Simulation summary

derived from HSE06, and from the study of doping limits (r2SCAN+rVV10, against HSE06's band edges) predicts that NdH2Cl (space group R-3m) has an energy difference between the n-type and p-type doping limits of 1.81 eV.

derived from HSE06, and from the study of doping limits (r2SCAN, against HSE06's band edges) gives 4H-SiC (space group P63mc) an energy difference between the n-type and p-type doping limits of 5.07 eV.

derived from HSE06, and from the study of doping limits (r2SCAN, against HSE06's band edges) gives CuYSe2 (space group P2_1/c) an energy difference between the n-type and p-type doping limits of 0.85 eV.

derived from HSE06, and from the study of doping limits (r2SCAN, against HSE06's band edges) predicts that BeCd3Se4 (space group I-42m) has an energy difference between the n-type and p-type doping limits of 2.73 eV.

derived from HSE06, and from the study of doping limits (r2SCAN+rVV10, against HSE06's band edges) gives chalcostibite-type CuSbSe2 an energy difference between the n-type and p-type doping limits of 1.04 eV.

derived from HSE06, and from the study of doping limits (r2SCAN+rVV10, against HSE06's band edges) gives orthorhombic SnZnN2 (space group Pna2_1) an energy difference between the n-type and p-type doping limits of 1.42 eV.

derived from HSE06, and from the study of doping limits (r2SCAN+rVV10, against HSE06's band edges) gives Cd3MgS4 (space group P-43m) an energy difference between the n-type and p-type doping limits of 3.07 eV.

derived from HSE06, and from the study of doping limits (r2SCAN+rVV10, against HSE06's band edges) gives In2Hg3Se6 (space group R3) an energy difference between the n-type and p-type doping limits of 0.44 eV.